{"formula": "surface reaction WCl6* → WCl5* + Cl* on silicon-terminated tetragonal WSi2(112) precovered with 4.8 CH3/nm²", "case": "1.24 nm² cell", "xc": "rev-vdW-DF2", "remark": "the barrier may be too high, as the path starts above the reactants' lowest state; the layer rearranges into a higher form than its reference, and a lower one may exist", "W-Cl bond length in the transition state (breaking bond) [Å]": 3.38, "rigid-slab imaginary frequency at the first-order saddle point, given as a positive number [cm-1]": 12, "total net Bader charge of the adsorbed species in the TS geometry [e]": -0.94, "zero-point vibrational energy correction to the forward reaction barrier [eV]": -0.01}